Calculated properties

- beta2-UNa2F6: r2SCAN+U average Bader volume per Na atom 8.3 Å^3, average Bader volume per U atom 15.3 Å^3, average Bader volume per F atom 13.7 Å^3
- ZnCsI3 in #36: r2SCAN+rVV10 average Bader volume per Cs atom 42.2 Å^3, average Bader volume per Zn atom 15.2 Å^3, average Bader volume per I atom 50.3 Å^3
- SnHg3Te2F6 in #164: r2SCAN+rVV10 average Bader volume per Hg atom 28.4 Å^3, average Bader volume per Sn atom 9.3 Å^3, average Bader volume per Te atom 32.2 Å^3, average Bader volume per F atom 15.5 Å^3
- CoMg3Sc3 in #227: r2SCAN average Bader volume per Sc atom 14.9 Å^3, average Bader volume per Mg atom 23.8 Å^3, average Bader volume per Co atom 35.8 Å^3